First-principles data

HSE06 on r²SCAN geometries predicts that a Ga atom (bonded to 4 O at 1.84 to 1.90 Å) in amorphous phase of In-Ga-Zn-O with 2:1:3 cation stoichiometry (defect-free, quenched sample 5) (remark: such values missed their lab check; a learned potential made the glass) has a quadrupole interaction constant C_Q of the ⁷¹Ga nucleus of -12.8 MHz.

DD-PBE0 on HSE06 geometries gives Cr on Si's site in Si2N2O (Cmc21) (charge -1, spin 3/2, about C1 symmetry, nucleus: Si with 1 O at 1.62 Å and 3 N at 1.66 to 1.74 Å, 3.02 Å from the atom with the most spin) a N↑ − N↓ in the atom's Voronoi cell of 0.010 electrons.

HSE06 ΔSCF on r²SCAN+rVV10 geometries predicts that an Al atom (in CH3AlClO3; bonded to C and Cl, and to 3 O of the surface) of the adsorbed product of the step O-AlMeCl* + O3 → O-AlCl(CH2-OOOH)* (earlier: AlMe2Cl monomer binds at O-H and loses Me as CH4) on hydroxylated α-Al2O3(0001) surface with 15.3 bridging OH groups per nm² (coverage 0.73 per nm²) (remark: its lab check passed, but had no case like this; the product may have lower forms) has an Al 2p3/2 chemical shift referenced to the substrate's own Al 2p3/2 line of 0.56 eV.

ωB97M-V//ωB97X-D3(BJ) predicts that the vapor-phase oxidative addition (OA) step CoH(PF3)3 + Si2H6 → CoH(SiH3)2(PF3)3 has a quantum tunnelling correction factor at 100 °C from the Eckart model for the highest transition state of 1, a quantum tunnelling correction factor at 200 °C from the Eckart model for the highest transition state of 1, a quantum tunnelling correction factor at 300 °C from the Eckart model for the highest transition state of 1 and a quantum tunnelling correction factor at 400 °C from the Eckart model for the highest transition state of 1.

RPBE//r²SCAN+rVV10 gives the reaction N(g) → N(surface) on N-adsorbed Mo(211) (θ = 4.1 N/nm², initially adsorbate-free surface) (0.97 nm² cell) (remark: r2SCAN+rVV10 missed its lab check; a rebuilt layer, which a real surface needn't reach; r2SCAN+rVV10's magnetism here may be an artefact) an integral reaction energy at this coverage, averaged from zero coverage of -6.24 eV.

r²SCAN+rVV10 predicts that one He atom in vitreous Y2O3 (at one cell's lowest site, centred 2.35 Å from the nearest atom of the undisturbed glass, closest contact He to Y 2.45 Å) (remark: not checked against measurements; a learned potential made the glass) has an insertion energy (from the gas phase, negative when bound) of 0.27 eV and a zero-point energy (ZPE) contribution to the energy of solution of 0.05 eV.

r²SCAN+rVV10 gives erbium-doped Hf0.5Zr0.5O2 in the polar Pca2_1 phase, Er on 6.25% of cation sites with compensating V_O on 1.56% of O sites ((111) film at -2% biaxial strain, one quasi-random Hf15Zr15Er2O63 cell, uniform polarization reversal with the polar and spacer layers swapping roles) (remark: 4f levels left out) a transition-state cell volume normalized per cation site of 33.32 Å^3 and a theoretical bandgap (at the transition state) of 4.07 eV.

BEEF-vdW on rescaled rev-vdW-DF2 geometries gives subsurface S_i in Rh(100) (1.7 S atoms/nm², most stable site 2.15 to 4.3 Å deep) (remark: the same calculation in rev-vdW-DF2 missed its lab check on pure metals) an E_abs(S) relative to gas-phase H2S minus H2 (negative = energetically favorable) of 1.65 eV and an energy with respect to surface-adsorbed S of 4.22 eV.

DFT (r2SCAN) gives In on Hf's site next to Ta on Hf's site in monoclinic HfO2 (P21/c) (in its lowest form at each charge) (remark: the supercell may bias an open shell's anisotropy; not checked against measurements) a slope of defect formation energy vs. (001) biaxial tensile strain, charge state -1, Fermi level at VBM of -24 meV/% and a ∂E_form/∂ε for [100] uniaxial loading with free lateral relaxation, tensile strain positive, charge -1, Fermi energy at the VBM of -52 meV/%.

DFT (r2SCAN) gives an O atom (bonded to 3 In; 2.68 Å from the defect) at interstitial H (charge -1; as a hydroxyl; nearest metals In at 2.5 Å, In at 2.6 Å, In at 2.6 Å, In at 2.8 Å and In at 2.9 Å) in In-Zn-O in the amorphous phase (In:Zn at. ratio 5:1) (remark: such values missed their lab check; a learned potential made the glass; it may ionize in a larger cell; metals trap two of the electrons, and in HSE06 such forms are almost never as stable as charge +1) a ¹⁷O C_Q of 5.38 MHz and an asymmetry ηQ of the quadrupole coupling tensor of 0.32.

DFT (r2SCAN) gives an In atom (bonded to 5 O at 2.08 to 2.38 Å) in In-Ga-O in the amorphous phase (In:Ga at. ratio 2:1) (defect-free, quenched sample 5) (remark: such values missed their lab check, which had only other elements; a learned potential made the glass) a QCC C_Q for In-115 of 234 MHz and an asymmetry ηQ of the quadrupole coupling tensor of 0.89.

detailed balance with unit sticking on rev-vdW-DF2 gives CoI2 adsorbed on Co/Si-terminated CoSi2(110) (remark: this method missed its lab check on binding energies) a log10 of the desorption rate constant in s⁻¹ at 200 °C of -24.7, a log10 of the desorption rate constant in s⁻¹ at 300 °C of -17.3 and a log10 of the desorption rate constant in s⁻¹ at 400 °C of -12.2.

HSE06 on r²SCAN geometries predicts that an O atom (bonded to 1 In and 2 Ga; 3.17 Å from the defect) at interstitial H (charge -1; as a hydroxyl; nearest metals Zn at 2.2 Å, Ga at 2.2 Å, In at 2.7 Å, Zn at 2.8 Å and Ga at 3.1 Å) in amorphous phase of In-Ga-Zn-O with 1:2:1 cation stoichiometry (remark: such values missed their lab check; a learned potential made the glass; metals trap two of the electrons, and in HSE06 such forms are almost never as stable as charge +1) has a ¹⁷O C_Q of 6.09 MHz.

LAK on r²SCAN geometries gives a Zn atom (neighbours O at 1.90, 1.95 and 1.99 Å; nearest metal Zn at 2.82 Å; 2.63 Å from the defect) at interstitial H (charge +1; as a hydroxyl; nearest metals Zn at 2.4 Å, Zn at 2.5 Å, Zn at 2.6 Å, Zn at 2.6 Å and Ga at 2.8 Å) in Ga-Zn-O in the amorphous phase (Ga:Zn at. ratio 1:5) (remark: such values missed their lab check; a learned potential made the glass) a ⁶⁷Zn quadrupolar coupling constant C_Q of 42.7 MHz and an asymmetry ηQ of the quadrupole coupling tensor of 0.42.

optB88-vdW//rev-vdW-DF2 predicts that the CH3CHCH adsorbate on a Ni/Si-terminated NiSi(010) slab (bulk axes b < a < c) (remark: the same calculation in rev-vdW-DF2 missed its lab check) has a formation energy (reference species: CH4(g), H2(g)) of 1.85 eV.

RPBE//rev-vdW-DF2 predicts that the surface reaction SiH4(a) → SiH3(a) + H(a) on the Si termination of HfSi(210) (unit cell axes b < c < a) has an activation energy (Ea) relative to the adsorbed reactant state of 0.23 eV and an ETS − E(gas-phase reactant) of -0.35 eV.